crystal & space group & functional & remark & result \\
\hline
Hg3Se2Te & P3m1 & optPBE-vdW & - & elastic modulus C$_{44}$ 9.29 GPa; isotropic Poisson ratio (VRH) 0.371; isotropic aggregate V$_{P}$ 2.660 km s⁻¹; polycrystalline shear wave velocity 1.204 km s⁻¹; Debye temperature Θ$_{D}$ from the average sound velocity 125.6 K \\
LiTiPdGa & F-43m & DFT-PBEsol & - & elastic modulus C$_{44}$ 113.2 GPa; isotropic Poisson ratio (VRH) 0.275; isotropic aggregate V$_{P}$ 5.680 km s⁻¹; polycrystalline shear wave velocity 3.164 km s⁻¹; Debye temperature Θ$_{D}$ from the average sound velocity 436.5 K \\
CdCuY & I4mm, tetragonal & PET-OMAD-S (machine-learned potential) & - & elastic modulus C$_{44}$ 37.44 GPa; isotropic Poisson ratio (VRH) 0.354; isotropic aggregate V$_{P}$ 3.693 km s⁻¹; polycrystalline shear wave velocity 1.756 km s⁻¹; Debye temperature Θ$_{D}$ from the average sound velocity 216.7 K \\
Mg5Pd & P4/mmm & MACE-MPA-0 (machine-learned potential) & - & elastic modulus C$_{44}$ 33.73 GPa; isotropic Poisson ratio (VRH) 0.323; isotropic aggregate V$_{P}$ 4.727 km s⁻¹; polycrystalline shear wave velocity 2.417 km s⁻¹; Debye temperature Θ$_{D}$ from the average sound velocity 294.4 K \\
TaIr2Ga & P4/mmm & PET-OMat-S (machine-learned potential) & - & elastic modulus C$_{44}$ 107.6 GPa; isotropic Poisson ratio (VRH) 0.311; isotropic aggregate V$_{P}$ 4.671 km s⁻¹; polycrystalline shear wave velocity 2.444 km s⁻¹; Debye temperature Θ$_{D}$ from the average sound velocity 328.9 K \\
H$_{2}$TeZr & R$\bar{3}$m, rhombohedral & rVV10 & - & elastic modulus C$_{44}$ 8.77 GPa; isotropic Poisson ratio (VRH) 0.279 \\
BaCF$_{2}$MgO$_{3}$ & P6$_{3}$/m, hexagonal & SevenNet-0 (machine-learned potential) & - & elastic modulus C$_{44}$ 25.75 GPa; isotropic Poisson ratio (VRH) 0.317; isotropic aggregate V$_{P}$ 4.541 km s⁻¹; polycrystalline shear wave velocity 2.351 km s⁻¹; Debye temperature Θ$_{D}$ from the average sound velocity 331.6 K \\
BaGa$_{2}$In$_{2}$ & I4/mmm, tetragonal & PET-OMat-S (machine-learned potential) & - & elastic modulus C$_{44}$ 25.63 GPa; isotropic Poisson ratio (VRH) 0.278; isotropic aggregate V$_{P}$ 3.279 km s⁻¹; polycrystalline shear wave velocity 1.818 km s⁻¹; Debye temperature Θ$_{D}$ from the average sound velocity 201.1 K \\
LiMoNaO$_{4}$ & I$\bar{4}$, tetragonal & SevenNet-0 (machine-learned potential) & - & elastic modulus C$_{44}$ 12.09 GPa; isotropic Poisson ratio (VRH) 0.354; isotropic aggregate V$_{P}$ 3.813 km s⁻¹; polycrystalline shear wave velocity 1.815 km s⁻¹; Debye temperature Θ$_{D}$ from the average sound velocity 237.3 K \\
AgCuTi$_{2}$ & P4mm, tetragonal & EAM (force field) & doubtful: it relaxed to a cell whose proportions differ from the given one's by over 8% & elastic modulus C$_{44}$ 68.47 GPa; isotropic Poisson ratio (VRH) 0.366; isotropic aggregate V$_{P}$ 4.466 km s⁻¹; polycrystalline shear wave velocity 2.050 km s⁻¹; Debye temperature Θ$_{D}$ from the average sound velocity 270.6 K \\
LiPtSnZn & F$\bar{4}$3m, cubic & DFT-PBEsol & - & elastic modulus C$_{44}$ 60.26 GPa; isotropic Poisson ratio (VRH) 0.377 \\
C$_{7}$Si$_{4}$Zr$_{3}$ & R3m, rhombohedral & SevenNet-0 (machine-learned potential) & - & elastic modulus C$_{44}$ 31.32 GPa; isotropic Poisson ratio (VRH) 0.357; isotropic aggregate V$_{P}$ 7.844 km s⁻¹; polycrystalline shear wave velocity 3.695 km s⁻¹; Debye temperature Θ$_{D}$ from the average sound velocity 527.9 K \\
CsNa2LaI6 & R3 & PET-OMat-S (machine-learned potential) & - & elastic modulus C$_{44}$ 3.49 GPa; isotropic Poisson ratio (VRH) 0.332; isotropic aggregate V$_{P}$ 1.939 km s⁻¹; polycrystalline shear wave velocity 0.972 km s⁻¹; Debye temperature Θ$_{D}$ from the average sound velocity 89.61 K \\
K$_{2}$S$_{4}$SiZn & I$\bar{4}$, tetragonal & PET-OMAD-S (machine-learned potential) & - & elastic modulus C$_{44}$ 15.34 GPa; isotropic Poisson ratio (VRH) 0.335; isotropic aggregate V$_{P}$ 4.304 km s⁻¹; polycrystalline shear wave velocity 2.142 km s⁻¹; Debye temperature Θ$_{D}$ from the average sound velocity 248.3 K \\
NTi$_{3}$ & R$\bar{3}$c, rhombohedral & GFN1-xTB (tight binding) & - & elastic modulus C$_{44}$ 68.73 GPa; isotropic Poisson ratio (VRH) 0.339; isotropic aggregate V$_{P}$ 7.564 km s⁻¹; polycrystalline shear wave velocity 3.737 km s⁻¹; Debye temperature Θ$_{D}$ from the average sound velocity 522.0 K \\
CuGe$_{2}$La$_{2}$Pd & P$\bar{6}$m2, hexagonal & SevenNet-0 (machine-learned potential) & - & elastic modulus C$_{44}$ 18.39 GPa; isotropic Poisson ratio (VRH) 0.382; isotropic aggregate V$_{P}$ 3.730 km s⁻¹; polycrystalline shear wave velocity 1.628 km s⁻¹; Debye temperature Θ$_{D}$ from the average sound velocity 193.5 K \\